Calculated properties

[optB86b-vdW] CaAg (Cmcm): crystal density = 4.72 g/cm^3, E_hull (compound itself excluded from the hull) = -30 meV per atom, electronic density of states at the Fermi level N(EF) = 0.68 per eV per atom
[r²SCAN+rVV10] RbSn3As3 (Pnma): crystal density = 5.27 g/cm^3, E_hull (compound itself excluded from the hull) = -47 meV per atom, crystal binding energy relative to isolated atoms = 3.22 eV per atom
[r2SCAN] NaZn2GaTe4 (I-42m): crystal density = 4.85 g/cm^3, E_hull (compound itself excluded from the hull) = 48 meV per atom, crystal binding energy relative to isolated atoms = 2.59 eV per atom
[r2SCAN] Ca6Mg2N (Fm-3m): crystal density = 1.83 g/cm^3, E_hull (compound itself excluded from the hull) = -15 meV per atom, crystal binding energy relative to isolated atoms = 2.66 eV per atom, electronic density of states at the Fermi level N(EF) = 0.62 per eV per atom
[r2SCAN] Ba3O (P63/mcm): crystal density = 4.07 g/cm^3, E_hull (compound itself excluded from the hull) = 72 meV per atom, crystal binding energy relative to isolated atoms = 3.56 eV per atom, electronic density of states at the Fermi level N(EF) = 0.84 per eV per atom
[HSE06] Ho5Pt2Te2 (Cmce): crystal density = 10.50 g/cm^3, E_hull (compound itself excluded from the hull) = -7 meV per atom
[r²SCAN+rVV10] ordered MgTe0.75S0.25 (P-4m2): crystal density = 3.51 g/cm^3, E_hull (compound itself excluded from the hull) = 46 meV per atom, crystal binding energy relative to isolated atoms = 3.38 eV per atom
[r²SCAN+rVV10] Ta12MoO33 (C2): crystal density = 7.36 g/cm^3, E_hull (compound itself excluded from the hull) = 5 meV per atom, crystal binding energy relative to isolated atoms = 7.39 eV per atom